Crystal  Case  Theory  Remark  ¹⁷O quadrupole coupling C_Q (eQV_zz/h) [MHz]
low-density a-InGaZnO₄ (ρ = 4.75 g/cm³)  O atom (bonded to 2 Ga and 1 Zn at 1.81 to 1.98 Å), defect-free quenched configuration #3  HSE06 on r²SCAN geometries  such values missed their lab check; a learned potential made the glass  5.77